Computed values

formula & space group & case & theory & remark & result & lab value \\
\hline
trigonal PbSe & P-3m1 & neutral Se_Pb, 36-atom supercell & DFT (LDA) & doubtful: the cell's symmetry or starting geometry may have kept it from a lower structure & theoretical gap between filled and empty levels 0.000 eV & - \\
cubic Mg6SnO8 & Fm-3m & Cu_Mg, 1 of 24 replaced & r2SCAN+rVV10 & - & theoretical gap between filled and empty levels 0.788 eV & - \\
Sn3Ge3Si & Cm & - & HISS & - & theoretical gap between filled and empty levels 0.032 eV & - \\
rhombohedral HfNb3O6 & R-3 & As_O (3-fold site), 1 of 24 replaced & DD-r2SCANH & - & theoretical gap between filled and empty levels 1.260 eV; net spin moment of the cell 1 μB; largest spin moment on one atom 0.218 μB & - \\
rhombohedral KSnF3 & R-3 & O_F, doped with 16.7% oxygen & DD-r2SCANH & - & theoretical gap between filled and empty levels 4.046 eV; net spin moment of the cell 1 μB; largest spin moment on one atom 0.177 μB & - \\
orthorhombic Rb7Au5O2 & Immm & neutral V_Au (10-fold site), 28-atom supercell & DFT-PBEsol & doubtful: a label or description may not fit the structure that was computed & theoretical gap between filled and empty levels 0.000 eV & - \\
tetragonal PtSe & P42/m & neutral Pt_i, 32-atom supercell & DFT-HSE06 & - & theoretical gap between filled and empty levels 0.073 eV & - \\
tetragonal MnGa2S4 & I-4 & Sn_Ga (site 1 of 2), 1 of 10 replaced & DFT-PBEsol & - & theoretical gap between filled and empty levels 0.478 eV & - \\
tetragonal In4BiTe2 & I41/amd & Sn_Bi, 1 of 4 replaced & DFT-HSE06 & - & theoretical gap between filled and empty levels 0.000 eV & - \\
monoclinic Ga3AlAs2Sb2 & C2 & Pb_Ga (site 2 of 2), 1 of 12 replaced & vdW-DF3-opt1 & - & theoretical gap between filled and empty levels 0.000 eV & - \\
palmierite-type Sr3V2O8 & - & Ti_Sr (10-fold site), 1 of 6 replaced & DD-r2SCANH & - & theoretical gap between filled and empty levels 3.559 eV; net spin moment of the cell 2 μB; largest spin moment on one atom 1.698 μB & - \\
cubic BaSi2 & - & Cd_Si, doped with 12.5% cadmium & DFT-HSE06 & - & theoretical gap between filled and empty levels 0.099 eV & - \\
stannite-type Cu2HgGeS4 & - & - & DFT-PBEsol & - & theoretical gap between filled and empty levels 0.030 eV; theoretical widest gap near the Fermi level 0.212 eV & Cu2HgGeS4 (high-temperature orthorhombic, Pmn21): band gap = 1.6 eV \\
rocksalt SnSe & - & - & DFT-HSE06 & - & theoretical gap between filled and empty levels 0.060 eV & - \\
monoclinic Ag2SiSe3 & P21/c & Sb_Se (4-fold site), 1 of 12 replaced & DFT (LDA) & - & theoretical gap between filled and empty levels 0.000 eV & - \\
orthorhombic Si4Ge3Sn & Pmm2 & biaxial ε∥ = +4.5% in (010) ∥ {110}_cubic & revTPSS & - & theoretical gap between filled and empty levels 0.000 eV & - \\
tetragonal Al4P2AsSb & I-4 & neutral V_P (site 1 of 2), 40-atom supercell & MN15-L & - & theoretical gap between filled and empty levels 0.298 eV & - \\
WMo3S4Te4 & Cm & neutral W-on-Te antisite (site 1 of 4), 24-atom cell & DFT-HSE06 & - & theoretical gap between filled and empty levels 0.126 eV & - \\
monoclinic Cd2Zn2Se3Te & Pm & Tl_Cd (next to 4 Se), doped with 25% thallium & vdW-DF2 & - & theoretical gap between filled and empty levels 0.000 eV & - \\
β-V2O5 & P21/m & Sc substituting for V (4-fold site), 1 in 8 & GW (G₀W₀@r2SCAN) & - & theoretical gap between filled and empty levels 0.761 eV & - \\
trigonal Cd3S2Te & P3m1 & neutral Cd_Te, 24-atom supercell & DFT-r2SCAN & - & theoretical gap between filled and empty levels 0.000 eV & - \\
tetragonal HgCoC4N4Se4 & I-4 & B_C, doped with 25% boron & BLYP+U & - & theoretical gap between filled and empty levels 0.056 eV & - \\
rhombohedral ScNi2AsO6 & R3 & Ti_Sc, 1 of 4 replaced & TASK & doubtful: the cell's symmetry or starting geometry may have kept it from a lower structure & theoretical gap between filled and empty levels 0.000 eV & - \\
rhombohedral PrC3O6H3 & R3m & - & DFT-HSE06 & - & theoretical gap between filled and empty levels 5.099 eV; largest spin moment on one atom 1.934 μB & - \\